DFT results

r2SCAN+rVV10 gives chalcopyrite CuGaSe2 (space group I-42d, #122) an exothermicity of the O2 uptake reaction of 4.76 eV per molecule and an O2 mass uptake (step 1) of 4.1 %.

HSEsol gives Cs2ZnSb2Te5 (space group Pnma) an exothermicity of the O2 uptake reaction of 4.12 eV per molecule.

r2SCAN+rVV10 predicts that BaWS4 (space group I4_1/a, #88) (remark: the crystal is unstable) has an exothermicity of the O2 uptake reaction of 6.70 eV per molecule.